First-principles data

formula & theory & closest N(ads)–Si(surf) contact [angstrom] & C-C bond length of the adsorbed species [angstrom] & C-N bond length of the adsorbed species [angstrom] \\
\hline
CH₃CH(CH₃)NH* on NiSi(010) (Ni/Si termination, cell with b < a < c) & rev-vdW-DF2 & 1.95 & 1.52 & 1.50 \\